formula; case; functional; remark; Bader effective charge of antimony in the ground state [e]
Si(100)-(2×1) with the dangling bond of every dimer atom saturated by one H; "Sb atom (in Cl2Sb; bonded to 2 Cl, and to Si of the surface) of the adsorbed product of the step Si-H* + SbCl3 → Si-SbCl2* + HCl, 0.85 nm⁻² coverage"; r2SCAN on r2SCAN+rVV10 geometries; the product may have lower forms; 0.99